Q: What does SOGGA give for InZn [I4$_{1}$/amd] (on the lattice of InSn)?
A: The density of states N(E) averaged over approximately E$_{F}$ ± 0.2 eV is 0.454 states/eV per atom and the average band velocity magnitude at E$_{F}$ is 13.00 10⁵ m/s.

Task: estimate the HSE06 result for Ba$_{6}$ZrTe$_{3}$Se$_{5}$ [Fmm2].
Answer: conduction-band effective mass 0.64 m_e

Q: What does r²SCAN give for YAg$_{2}$Al [P6$_{3}$/mmc]?
A: The density of states N(E) averaged over approximately E$_{F}$ ± 0.2 eV is 0.521 states/eV per atom.

Task: estimate the r²SCAN result for TaPtTl [F-43m].
Answer: conduction-band effective mass 0.76 m_e